Simulation summary

Task: estimate the r2SCAN+rVV10 result for a film, in (100) orientation, of AgIn (thickness t ≈ 7 Å (ordered-cell indices), Bi substitution at the outermost In sites) (remark: doubtful).
Answer: N(E) within ~0.2 eV of E_F 0.354 states/eV per atom

Q: What does LDA give for a (110) film of CoFe (about 8 Å thick, with Pt for the outermost Fe)?
A: The N(E) within ~0.2 eV of E_F is 1.184 states/eV per atom, the spin polarization around the Fermi energy is -68.78 % and the highest spin magnetic moment among all atomic sites is 2.674 Bohr magnetons.

Q: What does PBEsol give for Sn₂SiGe₃ in No. 156 (remark: doubtful)?
A: The N(E) within ~0.2 eV of E_F is 0.055 states/eV per atom.

Task: estimate the PBEsol result for the (101̄0) surface of hcp nickel (film thickness 8.5 Å).
Answer: N(E) within ~0.2 eV of E_F 1.808 states/eV per atom, spin polarization around the Fermi energy -80.39 % and highest spin magnetic moment among all atomic sites 0.678 Bohr magnetons

Q: What does PBE give for the (110) surface of ordered Hf₀.₅Zr₀.₅N in No. 123 (film thickness 6.8 Å)?
A: The N(E) within ~0.2 eV of E_F is 0.360 states/eV per atom.

Task: estimate the r2SCAN result for the (001) surface of alpha-NaHg (film thickness 5.3 Å).
Answer: N(E) within ~0.2 eV of E_F 0.391 states/eV per atom

Q: What does LDA give for a 2D form of CuSnO₂ in No. 99 (layer number N = 1) (remark: doubtful)?
A: The N(E) within ~0.2 eV of E_F is 0.305 states/eV per atom.

Q: What does LDA give for a film, in (112̄0) orientation, of molybdenum monocarbide (~7 Å thick, outermost C replaced by Ge)?
A: The N(E) within ~0.2 eV of E_F is 0.634 states/eV per atom.

In experiments on FeBr2 (P-3m1), the ordered moment is 4.2 μB (for Fe, 4.2 K).
Q: What does rev-vdW-DF2 give for CdI2-type iron(II) bromide?
A: The N(E) within ~0.2 eV of E_F is 0.942 states/eV per atom, the average band velocity magnitude at E_F is 1.229 10⁵ m/s, the spin polarization around the Fermi energy is -100 % and the highest spin magnetic moment among all atomic sites is 3.451 Bohr magnetons.

Q: What does PBEsol give for L12 NbCo3 in Pm-3m?
A: The N(E) within ~0.2 eV of E_F is 0.988 states/eV per atom and the average band velocity magnitude at E_F is 2.609 10⁵ m/s.

Q: What does PBEsol give for the (100) surface of CaPd₂Si₂ in No. 139 (film thickness 6.2 Å) (remark: doubtful)?
A: The N(E) within ~0.2 eV of E_F is 0.586 states/eV per atom.

Experiment gives Fe2O3 (R-3c) an ordered moment of 5 μB (α, corundum, for Fe).
Task: estimate the PBEsol result for Fe2O3 in R-3c.
Answer: N(E) within ~0.2 eV of E_F 1.071 states/eV per atom, spin polarization around the Fermi energy -32.56 % and highest spin magnetic moment among all atomic sites 1.468 Bohr magnetons

Q: What does PBEsol give for the (110) surface of TiVGe₂Si₂ in No. 22 (film thickness 8.4 Å)?
A: The N(E) within ~0.2 eV of E_F is 0.793 states/eV per atom.

Task: estimate the PBE result for a (110) film of ScS (about 11 Å thick, with La for the outermost Sc).
Answer: N(E) within ~0.2 eV of E_F 0.573 states/eV per atom

Q: What does PBEsol give for the (001) surface of epsilon-Ti2N in P42/mnm (7.5 Å film)?
A: The N(E) within ~0.2 eV of E_F is 0.936 states/eV per atom.

Q: What does PBE give for the (010) surface of titanium monosilicide in No. 65 (film thickness 4.2 Å)?
A: The N(E) within ~0.2 eV of E_F is 0.528 states/eV per atom.

Q: What does PBE give for the (010) surface of nickel germanide in No. 59 (film thickness 8.4 Å)?
A: The N(E) within ~0.2 eV of E_F is 0.356 states/eV per atom.

Q: What does LDA give for the (112̄0) surface of Ni₂AuInBi in No. 156 (film thickness 6.5 Å)?
A: The N(E) within ~0.2 eV of E_F is 0.593 states/eV per atom.

Q: What does PBEsol give for LaRhSi₃ in No. 107?
A: The N(E) within ~0.2 eV of E_F is 0.357 states/eV per atom.

Q: What does RPBE give for the (0001) surface of niobium carbide in No. 194 (film thickness 8.9 Å)?
A: The N(E) within ~0.2 eV of E_F is 0.418 states/eV per atom.

Q: What does r2SCAN give for the (112̄0) surface of HfWC in No. 156 (film thickness 7.7 Å)?
A: The N(E) within ~0.2 eV of E_F is 0.627 states/eV per atom.

Task: estimate the PBE result for LiPdAgIn in No. 216.
Answer: N(E) within ~0.2 eV of E_F 0.326 states/eV per atom and average band velocity magnitude at E_F 10.65 10⁵ m/s

Task: estimate the PBE+D3(BJ) result for the (110) surface of LiZn in No. 221 (film thickness 8.6 Å).
Answer: N(E) within ~0.2 eV of E_F 0.452 states/eV per atom

Q: What does PBEsol give for the (010) surface of MnP-type PdSi in Pnma (3.5 Å film)?
A: The N(E) within ~0.2 eV of E_F is 0.496 states/eV per atom.

Q: What does PBE give for the (100) surface of InGa2Bi3 in I-4m2 (7.0 Å film) (remark: doubtful)?
A: The N(E) within ~0.2 eV of E_F is 0.161 states/eV per atom.

Task: estimate the PBE result for the (111) surface of L12 Fe₃Pd (film thickness 4.3 Å).
Answer: N(E) within ~0.2 eV of E_F 1.354 states/eV per atom, spin polarization around the Fermi energy -66.19 % and highest spin magnetic moment among all atomic sites 2.954 Bohr magnetons

Q: What does PBEsol give for the (110) surface of MnFePdNi in No. 99 (film thickness 3.8 Å)?
A: The N(E) within ~0.2 eV of E_F is 0.902 states/eV per atom, the spin polarization around the Fermi energy is -47.64 % and the highest spin magnetic moment among all atomic sites is 3.763 Bohr magnetons.

Q: What does PBE give for the (010) surface of orthorhombic tungsten diphosphide (film thickness 22.2 Å)?
A: The N(E) within ~0.2 eV of E_F is 0.282 states/eV per atom.

Task: estimate the PBEsol result for the (101̄0) surface of TaMoN₂ in No. 164 (film thickness 5.0 Å) (remark: doubtful).
Answer: N(E) within ~0.2 eV of E_F 0.349 states/eV per atom

Q: What does LDA give for the (100) surface of YAg₂ in No. 139 (film thickness 7.3 Å)?
A: The N(E) within ~0.2 eV of E_F is 0.656 states/eV per atom.

Q: What does LDA give for the (100) surface of Pt2GeSi in Pmn21 (3.6 Å film)?
A: The N(E) within ~0.2 eV of E_F is 0.507 states/eV per atom.

Q: What does PBEsol give for tantalum digermanide in No. 70?
A: The N(E) within ~0.2 eV of E_F is 0.398 states/eV per atom.